Computed values

- Ni3PtSi4 [P21/m]: DFT (r2SCAN) volume-normalized absorption cross section of a small nanosphere in water (400–700 nm) 13 μm²/μm³, volume-normalized absorption cross section of a small nanosphere in water (700–1350 nm) 7.3 μm²/μm³
- Ba3O9TiZr2 [P-3m1]: DFT (r2SCAN) electron effective mass for density of states calculations 2.5 m0, CB effective density of states at 300 K 9.8e+19 per cm³, gap to the next-higher conduction band 0.00 eV, hole effective mass 2.0 m0, valence band DOS mass 6.5 m0, effective density of states at the valence band edge at 300 K 4.2e+20 per cm³
- C14H13N3OS [P-1]: r2SCAN+rVV10 B_0 12 GPa
- GaIr2Y2 [C2/c]: DFT (r2SCAN) mean Bader effective charge Q_B of Y 1.69 e, mean Bader effective charge Q_B of Ir -1.69 e, mean Bader effective charge Q_B of Ga -0.01 e
- Be22W [Fd-3m]: DFT (r2SCAN) interband ε_2 at 3 eV 15, interband ε_2 at 5 eV 12
- AgLa2Zn [Pmm2]: DFT (r2SCAN) width of the hyperbolic region 0.00 eV, interband ε_2 averaged over 800–2500 nm 41
- AgSe6Ti3 [R-3]: DFT (r2SCAN) interband ε_2 at 0.5 eV 9.6, interband ε_2 at 0.75 eV 9.5, interband ε_2 at 1 eV 11, interband ε_2 at 1.25 eV 14, interband ε_2 at 1.5 eV 11, interband ε_2 at 2 eV 8.2
- AsCaN [P2_1/m]: DFT (r2SCAN) stiffness matrix element C46 1.2 GPa